First-principles data

Task: estimate the harmonic transition-state theory on RPBE//rev-vdW-DF2 result for the elementary step HCN* → CN* + H* at the Ni/Si-terminated (111) surface of NiSi.
Answer: 300 °C reverse rate constant per site at unit coverages, log10(k/s⁻¹) 4.3

Task: estimate the harmonic transition-state theory on r²SCAN+rVV10//rev-vdW-DF2 result for *CH3CH2I → *CH3CHI + *H on CH3*-precovered Ru(0001), 5.9 CH3* nm⁻² (slab cell with a surface area of 1.02 nm²) (remark: the same calculation in rev-vdW-DF2 missed its lab check on clean surfaces' barriers; an adsorbed state may be short-lived; the barrier may be too high, as the path starts above the reactants' lowest state).
Answer: 300 °C reverse rate constant per site at unit coverages, log10(k/s⁻¹) 7.3